Computed values

When K2Au2Se3S (space group Amm2) (on the lattice of Rb2Au2Se3S) is calculated with optB88-vdW, the theoretical VBM–CBM gap is 0.95 eV.
When Sr2RuAlO6 (space group Fm-3m) is calculated with BLYP+SOC (remark: not the ground state), the magnetic moment is 0.28 μ_B/atom.
When CaLa2Li3 (space group P4/mmm) is calculated with SevenNet-0 (machine-learned potential), the V/N is 29.0 Å³ per atom.
We ran B3PW91 on Ti2Ir2BiSb (space group P-4m2) and found that its theoretical VBM–CBM gap is 2.02 eV.
We ran HSE on In3P2 (space group R-3m) and found that its lowest q = 0 optical phonon frequency ν_opt (minus sign if imaginary) is 59.89 cm^-1.
When Al2Tl2SSe3 (space group P3m1) is calculated with LDA+SOC (remark: doubtful: it includes the strain energy of another functional's geometry), the formation energy from the elements is -0.69 eV per atom.
When YNbO4 (space group C2/m) is calculated with r²SCAN, the ρ is 4.448 g/cm^3, the average nearest-neighbor distance is 1.969 Å, the cell parameter a is 13.47 Å, the unit cell dimension b is 3.975 Å, the c-axis lattice parameter is 7.140 Å and the ∠(a, c) of the conventional cell is 106.3 deg. Experiment gives YNbO4 (β-fergusonite, C2/c) a density of 5.57 g/cm³ (calculated from cell).
We ran r²SCAN on SiGe (space group Pmma) ((010)-plane biaxial strain: +4.5%) and found that its V/N is 22.9 Å³ per atom.
We ran PBEsol+SOC on LaAuCo2 (space group R3m) and found that its magnetic moment is 0.64 μ_B/atom.
We ran r2SCAN+D3(BJ) on HfNbSnS6 (space group R3) and found that its D(E) averaged from about 0.2 eV below to about 0.2 eV above EF is 0.232 states/eV per atom.
We ran GGA-PBEsol on HfTiC2 (space group Pmmn) and found that its formation energy from the elements is -0.92 eV per atom.
We ran r²SCAN on BaZn2Al (space group R-3m) and found that its ρ is 4.882 g/cm^3, its average nearest-neighbor distance is 2.833 Å, its cell parameter a is 4.417 Å, its c-axis lattice parameter is 17.82 Å and its average nearest-neighbor distance at the 6-coordinate Zn site is 2.688 Å.